First-principles data

r2SCAN meta-GGA gives tetragonal NaAlGe (sodium aluminum germanide) in P4/nmm, No. 129 a density of 3.21 g cm⁻³ and a total DOS at the Fermi energy of 0.11 per eV per atom.

r2SCAN meta-GGA predicts that monoclinic TlGdCuI5 (thallium gadolinium copper iodide) in C2/c, No. 15 (remark: the magnetic order is undecided) has a total magnetic moment per atom of 0.88 μ_B/atom.

r2SCAN+rVV10 predicts that triclinic BiAuBr6 (bismuth gold bromide) in P-1, No. 2 has a ΔEf of -0.49 eV atom⁻¹.

r2SCAN meta-GGA predicts that rhombohedral Tl2Y2SnTe5 (thallium yttrium tin telluride) in R3m, No. 160 has an average volume per atom of 34.7 A^3/atom.

r2SCAN meta-GGA predicts that cubic ScAgSn intermetallic in F-43m, No. 216 has an elastic shear modulus of 25 GPa and a modulus of elasticity of 67 GPa.

GGA-PBE predicts that cubic VFe2Co intermetallic in Fm-3m, No. 225 has a largest site-resolved magnetic moment of 2.14 μB, a saturation magnetization of 1.20 T and an absolute spin polarisation at the Fermi level of 20 %.

r2SCAN meta-GGA gives colquiriite-type LiCaFeF6 (element: Li) an avg. E_bind of Li in the lattice of 5.99 eV atom⁻¹, an average voltage for full Li extraction of 5.99 V, a volume expansion on Li insertion, relative to the empty host of 0.4 %, a ΔE vs. competing phases (all Li extracted) of 24 meV per atom and a theoretical gravimetric energy density (Li-ion cathode) of 740 Wh/kg.

r2SCAN meta-GGA predicts that cubic Pd5Cu3 intermetallic in Im-3m, No. 229 has an average volume per atom of 13.8 A^3/atom.

GGA-PBE predicts that HfOs2 in P63/mmc has an incompressibility of 271 GPa.

r2SCAN meta-GGA gives Cs2Sr2U2O9 in P-3m1 a ΔEf of -3.07 eV atom⁻¹.

r2SCAN meta-GGA gives orthorhombic Ba2Ce2O5 (barium cerium oxide) in Ima2, No. 46 a total magnetic moment per atom of 0.22 μ_B/atom.

r2SCAN meta-GGA gives monoclinic KMn4AsSe3 in Pm, No. 6 a ΔEf of -0.87 eV atom⁻¹.

r2SCAN+rVV10 predicts that tetragonal RaSrTe4 (radium strontium telluride) in I422, No. 97 has a density of 5.97 g cm⁻³, a decomposition energy ΔEd (compound minus competing phases) of 61 meV per atom and an E_coh of 3.59 eV atom⁻¹.

r2SCAN meta-GGA gives LiCrSe2 in Pnma a total magnetic moment per atom of 0.00 μ_B/atom.

r2SCAN meta-GGA gives IrPSe in R3 a ΔEf of -0.75 eV atom⁻¹.

GGA-PBE gives hexagonal Sc3Ti2Sn3 intermetallic in P63/mcm, No. 193 a density of 5.66 g cm⁻³, a decomposition energy ΔEd (compound minus competing phases) of -21 meV per atom, an E_coh of 4.63 eV atom⁻¹ and a total DOS at the Fermi energy of 1.01 per eV per atom.